Simulation summary

* Nb2Rh2InSb (I-42d), neutral Nb vacancy, 24-atom cell, from the pure elements: r²SCAN formation enthalpy 3.38 eV
* Y₃RhZn₂ (P4/mmm), neutral Zn on the Y site (Zn_Y) (14-fold site), 24-atom host supercell, chemical potentials taken from the elemental phases: PBEsol formation enthalpy 1.10 eV
* Sc₄AgZn₂Al (R-3m), neutral Al monovacancy (V_Al), 32-atom host supercell, chemical potentials taken from the elemental phases: PBEsol formation enthalpy 1.96 eV
* Sr₃Rh₂Cu (R-3c), neutral Rh monovacancy (V_Rh), 24-atom host supercell, chemical potentials taken from the elemental phases: MS-B86bl (remark: doubtful: it includes the strain energy of another functional's geometry) formation enthalpy 0.40 eV